With r2SCAN ΔSCF on r2SCAN+rVV10 geometries, we obtain for a surface Al atom (bonded to 3 O, and to C of the adsorbate; 0.5 Å above the adsorbate-free surface's top heavy atom) beside reacted ZnEt2 (split into C2H5Zn (on O) and C2H5 (on Al)) on pristine α-Al2O3(0001) (surface concentration Γ = 0.73 nm⁻²) (remark: its lab check passed, but had no case like this; its calibration, in a metal, may not carry over; other products may be lower) an Al 2p3/2 binding energy (referenced to the vacuum level of the adsorbate-free surface, calibrated to one measured line) of 77.26 eV.

With PBEsol ΔSCF on r2SCAN+rVV10 geometries, we obtain for an Al atom (bonded to 3 C, and to N of the surface) of intact adsorbed AlMe3 on bare, unpassivated (10-10) AlN (surface concentration Γ = 1.08 nm⁻²) (remark: its lab check passed, but had no case like this; its calibration, in a metal, may not carry over; at best metastable, as a reacted form is lower) an Al 2p3/2 binding energy (referenced to the vacuum level of the adsorbate-free surface, calibrated to one measured line) of 77.72 eV.

With r2SCAN ΔSCF on r2SCAN+rVV10 geometries, we obtain for a surface Al atom (bonded to 6 Ru and 3 Al, and to 2 C and Co of the adsorbate; 0.2 Å below the adsorbate-free surface's top heavy atom) beside intact adsorbed CoCp(CO)2 on bare, unpassivated (110) RuAl (surface concentration Γ = 1.00 nm⁻²) (remark: its lab check passed, but had no case like this; its calibration, in a metal, may not carry over) an Al 2p3/2 core-level binding energy relative to E_F (calibrated against one experimental peak) of 72.30 eV.

Calculations on a surface Al atom (bonded to 6 Al, and to Cl and Ti of the adsorbate; 0.3 Å above the adsorbate-free surface's top heavy atom; one of 2 alike) beside intact adsorbed TiCl4 on pristine Al(111) (surface concentration Γ = 0.91 nm⁻²) with RPBE ΔSCF on r2SCAN+rVV10 geometries (remark: its lab check passed, but had no case like this) yield an Al 2p3/2 core-level binding energy relative to E_F (calibrated against one experimental peak) of 73.13 eV and an Al 2p3/2 CLS relative to the substrate component of 0.49 eV.